DFT results

| formula | space group | case | method | result |
|---|---|---|---|---|
| orthorhombic calcium scandate (CaSc2O4) | Pnma | - | r2SCAN | calculated direct gap E_g^dir 4.03 eV |
| tetragonal YFe2Si2 | I4/mmm | (0 0 1) surface | r2SCAN | work function φ 2.49 eV |
| CrVO4-type iron(III) phosphate | - | u: 2.5 | the RPA on the spins' coupling (on r²SCAN+U's orbitals) | RPA energy difference ΔE = E(AFM) − E(FM) -11 meV per magnetic atom |
| double perovskite LiLa2RuO6 | - | - | HSE06 | HSE06 band gap reduction on ferromagnetic spin alignment 0.30 eV; HSE06 band gap in the ferromagnetic state 2.27 eV |